First-principles data

amorphous Al2O3 with 7.2 OH per nm², reaction O-H* + MoCl5 → O-MoCl4* + HCl at a full inhibitor layer of butyl(dimethylamino)dimethylsilane (bound by SiMe2(nBu)(NMe2) + H* → SiC6H15* + C2H7N; 2.7 per nm²), less one molecule per cell,, 1.11 nm² cell by r2SCAN+rVV10 (remark: an unconfirmed saddle; one patch of a glass that a learned potential made; the reference layer relaxed to a lower form; the slab has a lower form) → reacting H···Cl separation at the transition state 1.52 Å, reacting Mo···O separation at the transition state 1.93 Å, reacting O···H separation at the transition state 1.27 Å, reacting Mo···Cl separation at the transition state 2.69 Å
non-crystalline SiO2 with 4.1 surface OH groups per square nanometer, reaction O-H* + MoCl5 → O-MoCl4* + HCl at a full inhibitor layer of 1,3-dimethylimidazol-2-ylidene (bound by IMe + H* → C5H9N2*; 0.7 per nm²), simulation cell cross-section 1.45 nm² by r2SCAN+rVV10 (remark: one patch of a glass that a learned potential made; the slab has a lower form) → reacting H···Cl separation at the transition state 1.45 Å, reacting Mo···O separation at the transition state 2.02 Å, reacting O···H separation at the transition state 1.34 Å, reacting Mo···Cl separation at the transition state 3.02 Å